{"formula": "tetragonal TiFe2Al5", "sg": "I4/mmm, #139", "xc": "r2SCAN meta-GGA", "formation energy [eV per atom]": -0.32}
{"formula": "Rb4Au4CdTl", "sg": "C2/m", "xc": "r2SCAN meta-GGA", "formation energy [eV per atom]": -0.21}
{"formula": "tetragonal GdCu2Si2", "sg": "I4/mmm, #139", "xc": "DFT (PBE)", "formation energy [eV per atom]": -0.60}
{"formula": "Ba4CoO5", "sg": "R-3m", "xc": "r2SCAN+U", "formation energy [eV per atom]": -2.46}